Computed values

PET-OMat-S (machine-learned potential) gives N5Sc4Y in I4/mmm a volume of 12.2 Å³/atom.

WC predicts that ordered CdSe0.5Te0.5 in P-4m2 has a volume of 30.9 Å³/atom.

PBEsol predicts that AsFNa2 in P-6m2 (at 5 GPa) has a volume of 17.6 Å³/atom.

PET-OMat-S (machine-learned potential) predicts that Ag5Au4Sn3 in P3m1 (+2.4% equibiaxial strain in (0001)) has a volume of 20.3 Å³/atom.